{"compound": "gas-phase dissociative electron attachment e⁻ + Ta(OEt)2 → Ta(OEt)⁻ + OEt", "method": "CCSD(T)//ωB97X-D3(BJ)", "remark": "not checked against measurements; a ground state's spin is unsure; a structure keeps a stray imaginary mode", "thermodynamic energy threshold E_thr at 0 K [eV]": 5.14}